Simulation summary

When Ir3Si7(211) surface (space group Im-3m, No. 229) (terminated by 4 Si, with 2 Si beneath, from the bulk band edges) is calculated with DFT-r2SCAN, the E_vac − E_CBM is 4.5 eV.
When Se on O's site in monoclinic HfO2 (space group P21/c) (site 4e at 0.43 0.17 0.66) is calculated with r²SCAN with HSE06 band edges (remark: further charges may be stable), the (+4/+2) CTL above the VBM is 1.46 eV, the (+4/+2) CTL below the CBM is 4.23 eV, the (+2/0) CTL above the VBM is 2.17 eV, the (+2/0) CTL below the CBM is 3.51 eV, the (0/-2) CTL above the VBM is 5.50 eV and the (0/-2) CTL below the CBM is 0.18 eV.
We ran r²SCAN with HSE06 band edges on a Ge_Zn center in wurtzite-stannite CZGS (space group Pmn2_1, No. 31) (remark: further charges may be stable) and found that its number of unpaired electrons per defect of charge +2 is 0.00, its number of unpaired electrons per defect of charge +1 is 1 and its number of unpaired electrons per defect of charge 0 is 0.00.
We ran DFT-r2SCAN on melilite-type CuBa2Ge2O7(110) surface (Ba-terminated, with 2 O beneath, from the bulk band edges) and found that its E_vac − E_CBM is 2.6 eV.
When AlGaCu2S4(101) surface (space group I-4, No. 82) (Cu-terminated, with S, Cu, S and Al beneath, from the bulk band edges) is calculated with DFT-r2SCAN, the ionization energy is 5.4 eV.
When a disordered solid solution of Y0.5Sc0.5Al3 (space group Pm-3m, No. 221) is calculated with DFT-r2SCAN, the mixing enthalpy is 8.3 meV atom⁻¹, the interaction parameter of mixing Ω_mix is 0.133 eV per shared site, the ρ_calc is 3.39 g/cm3 and the unit-cell volume increase over the Vegard value is 0.2 %.
We ran DD-RSH-CAM on Al on Te's site in CaAl2Te4 (space group P4/nbm) (remark: further charges may be stable) and found that its (-1/-2) CTL above the VBM is 2.04 eV and its (-1/-2) CTL below the CBM is 0.16 eV.
When BaB3F12(10-11) surface (space group P6_3/m, No. 176) (terminated by half a plane of F, with half a plane of F, F (out of BF), B (out of BF), half a plane of F, B, half a plane of F and 3 F beneath) is calculated with DFT-r2SCAN (remark: The work function lies outside the usual range, so it may be wrong), the surface energy σ is 0.1 J/m2.